DFT results

formula & case & functional & remark & average reaction energy per adsorbate (uncoated surface and gas as reference, negative = favourable) [eV] \\
\hline
clean alpha-Al$_{2}$O$_{3}$ (0001) & ordered monolayer of the sulfonic acid C10H5F17O3S (R-SO3H → RSO3* + H*, R = 1H,1H,2H,2H-perfluorodecyl, H* on a surface anion), 3.41 molecules per nm², 2 per cell & r²SCAN+rVV10 on rev-vdW-DF2 geometries & not checked against measurements & -3.78 \\
(100) face of bare copper & ordered monolayer of the thiol C11H24OS (R-SH → RS* + ½ H2, R = 11-hydroxyundecyl), 5.26 molecules per nm², 2 per cell & r²SCAN+rVV10 on rev-vdW-DF2 geometries & not checked against measurements; without the metal adatoms that real thiolates bind & -2.66 \\